First-principles data

Crystal  Space group  Method  DOS within ~0.2 eV of E_F [states/eV per atom]
HfNb₂VC₄  No. 123  TM  0.419